DFT results

LDA run on silver indium selenide (AgInSe₂) (R3̄m), uniaxially strained by -1.5% along [11̄00] finished: density of states within about 0.2 eV of the Fermi level = 0.362 states/eV per atom, mean Fermi velocity = 4.230 10⁵ m/s, energy relative to the unstrained cell = 1.164 meV/atom, uniaxial stress, positive in tension = -1.180 GPa
AM05 run on BaLaZn₂Si₂ (barium lanthanum zinc silicide) (P3̄m1) finished: density of states within about 0.2 eV of the Fermi level = 0.615 states/eV per atom
r2SCAN+SOC run on Mg₅Y intermetallic (P4/mmm) finished: density of states within about 0.2 eV of the Fermi level = 0.521 states/eV per atom
HSE06 run on NbIr3 (Pm-3m), +1% uniaxial strain along [111] finished: density of states within about 0.2 eV of the Fermi level = 0.239 states/eV per atom, mean Fermi velocity = 8.158 10⁵ m/s, energy relative to the unstrained cell = 3.017 meV/atom, uniaxial stress, positive in tension = 6.551 GPa